| Formula | Space group | System | Method | Remark | Result | experiment |
|---|---|---|---|---|---|---|
| monoclinic hafnium titanium sulfide (Hf2TiS6) | C2/m, monoclinic | point defect Cl_S, Wyckoff site 4i, x = 0.37, y = 0, z = 0.98 | r²SCAN+rVV10 with HSE06 band edges | further charges may be stable | unpaired electron count at charge +1 0.00; unpaired electron count at charge 0 1 | - |
| α-cristobalite SiO2(101) surface | - | O termination above SiO, from the bulk band edges | DFT (r2SCAN) | - | electron affinity (EA) 1.40 eV | SiO2 (amorphous): electron affinity 0.9 eV (298 K) |
| orthorhombic calcium niobium oxide (Ca2Nb2O7) | Cmc21, orthorhombic | (110) surface plane, CaO termination above O, from the bulk band edges | hybrid DFT (HSE06) | - | ionization potential 7.07 eV | - |
| titanite-type CaGe2O5(100) surface | C2/c, monoclinic | O termination above O and CaGe2O, from the bulk band edges | hybrid DFT (HSE06) | - | ionization potential 8.03 eV | - |